Computed values

A Zn atom (bonded to 5 O at 1.88 to 2.32 Å) in amorphous In-Ga-Zn oxide (In:Ga:Zn = 1:2:1) (defect-free, quenched sample 2) was studied in DFT (r2SCAN) (remark: such values missed their lab check; a learned potential made the glass), where its ⁶⁷Zn C_Q equals -23.3 MHz and its electric field gradient asymmetry parameter equals 0.30.